Simulation summary

formula	space group	theory	abs(C_Q) for S [MHz]	highest NQR transition frequency for S [MHz]
Janus SnSeS	P3m1	r2SCAN+rVV10	9.88	4.94